We ran r2SCAN+rVV10 on Cs₂AgVS₄ [Fddd] (at 300 K) and found that its median phonon group velocity (heat-carrying modes, κ_max direction) is 1.3 km s⁻¹ and its median phonon scattering time for heat-carrying modes in the direction of best heat conduction is 2.8 ps. We ran r2SCAN+rVV10 on Rb2PoSe4 [C2/m] (at 300 K) and found that its median speed of heat-carrying phonons along the lowest-κ direction is 0.76 km s⁻¹ and its median relaxation time τ of the heat carriers in the most thermally resistive direction is 6.9 ps.